Q: What does hybrid DFT (HSE06) give for a two-dimensional crystal of BiSbI5Br (remark: doubtful: it includes the strain energy of another functional's geometry)?
A: The ΔE_mix vs. isostructural 2D BiSbI6 and 2D BiSbBr6 is 1.556 meV atom⁻¹.